Computed values

With optB88-vdW//rev-vdW-DF2, we obtain for the dissociation of adsorbed CH3CH2OH into adsorbed CH3CHOH and H on Pt(111) (remark: the same calculation in rev-vdW-DF2 missed its lab check) an E_a from the adsorbed reactant of 0.67 eV and a transition-state energy relative to the gas-phase reactant of -0.06 eV.